Simulation summary

We ran r2SCAN on the (10-10) face of PtSrAs in P63/mmc (outermost layer half a layer of Sr, subsurface PtAs) and found that its outer atoms move out from slab middle (Sr) is -0.36 Å.

When the (001) surface of Nb4CoSi in P4/mcc (ending in half a plane of CoSi over 4 Nb) is calculated with r2SCAN, the outer atoms move out from slab middle (Co) is -0.11 Å and the outer atoms move out from slab middle (Si) is -0.12 Å.